Simulation summary

* Sc3P2S (space group P6_3/mmc), element: S: r2SCAN average screening-induced shift of the sulfur 2p3/2 level 0.31 eV